Computed values

Crystal, Symmetry, System, Theory, Remark, Surface energy [J/m2]
Ca3Mg3In2, P-62m, "(10-10) surface, 6.9 Å film", PET-OMat-S (machine-learned potential), -, 0.71
RbTiSe2, C2/c, "(001) surface, 11.0 Å film", SevenNet-0 (machine-learned potential), -, 0.49
CrRh5(010) surface, Cmmm, film thickness 22.4 Å, r2SCAN+rVV10, doubtful: it includes the strain energy of another functional's geometry, 2.85
Pb4CdS3Se2(100) surface, I4mm, film thickness 4.2 Å, DFT (PBEsol), -, 0.25
Ca2Pd6Sn(0001) surface, P-3m1, film thickness 17.9 Å, DFT (LDA), doubtful: it includes the strain energy of another functional's geometry, 1.25
Rh3NiAl6(11-20) surface, P3m1, film thickness 6.2 Å, PET-OMat-S (machine-learned potential), -, 1.51
Sr4BiBr5(100) surface, C2/m, film thickness 9.2 Å, HISS+SOC, doubtful: it includes the strain energy of another functional's geometry, 0.15
ordered In0.2Al0.8P0.2As0.8(010) surface, Cm, film thickness 8.1 Å, LAK, doubtful: it includes the strain energy of another functional's geometry, 0.82
Ni2B (dinickel boride), Pnma, "(001) surface, film thickness 6.2 Å", DFT (r2SCAN), -, 2.33
Hf3Si, Pm-3m, "(111) surface, 4.9 Å film", DFT (r2SCAN), -, 1.81
MnGe2(101) surface, I4/mcm, film thickness 13.2 Å, MS0, doubtful: it includes the strain energy of another functional's geometry, 1.19
InAl3As3Sb, P3m1, "(11-20) surface, 8.3 Å film", r2SCAN+rVV10+SOC, doubtful: it includes the strain energy of another functional's geometry, 0.69
CaAg2GeS4(100) surface, I222, film thickness 16.9 Å, PBEsol+D3(BJ), doubtful: it includes the strain energy of another functional's geometry, 0.65
CdZn2STe2(100) surface, I-4m2, film thickness 4.2 Å, DFT (r2SCAN), -, 0.25
CoAgCu4(110) surface, P4mm, film thickness 3.7 Å, HISS, doubtful: it includes the strain energy of another functional's geometry, 1.23
Ta5Rh4Pt(101) surface, P4/mmm, film thickness 11.2 Å, MACE-MPA-0 (machine-learned potential), -, 2.47
PdAg5(100) surface, Cmmm, film thickness 4.0 Å, hybrid DFT (HSE06), doubtful: it includes the strain energy of another functional's geometry, 0.96
Sr2ZnSb2(100) surface, Cmc21, film thickness 4.6 Å, DFT (r2SCAN), -, 0.64
Ti2GeO6(001) surface, P42/mnm, film thickness 4.4 Å, rigid-ion Morse (force field), -, 2.59
Na4CdAs2, R-3m, "(11-20) surface, 12.8 Å film", DFT (PBEsol), -, 0.38
ZnVO3(100) surface, Pnma, film thickness 5.1 Å, r2SCAN+D3(BJ), -, 1.30
Zr3Pt2PdZn3(10-10) surface, P-62m, film thickness 12.4 Å, DFT (LDA), doubtful: it includes the strain energy of another functional's geometry, 2.50
RhCo, I41/amd, "(110) surface, 9.0 Å film", DFT (LDA), doubtful: it includes the strain energy of another functional's geometry, 2.85
RaCa2As2(10-11) surface, P-3m1, film thickness 11.2 Å, DFT (PBEsol), -, 0.45
Mg2AgInS4(010) surface, Cm, film thickness 10.1 Å, DFT (r2SCAN), -, 0.53
NiCuAl2(110) surface, Fm-3m, film thickness 4.1 Å, DFT (r2SCAN), -, 1.46
ordered Mg0.5Zn0.5O(001) surface, I41/amd, film thickness 4.3 Å, DFT (r2SCAN), -, 0.94
ScNbGe(001) surface, I4/mmm, film thickness 7.4 Å, DFT (PBEsol), -, 1.09
PbSnSSe(11-20) surface, R3m, film thickness 8.4 Å, DFT (r2SCAN), "doubtful: the cells may differ in a second way, such as a distortion that only some of them made, so their differences needn't come from the stated change", 0.18
HfCoGe, Pnma, "(001) surface, 7.1 Å film", SevenNet-0 (machine-learned potential), -, 1.99
LaRhNiSi2, P4/nmm, "(100) surface, 6.1 Å film", hybrid DFT (HSE06), doubtful: it includes the strain energy of another functional's geometry, 1.74
L1₂-ordered Pd3Ag(111) surface, -, film thickness 9.0 Å, hybrid DFT (HSE06), doubtful: it includes the strain energy of another functional's geometry, 1.16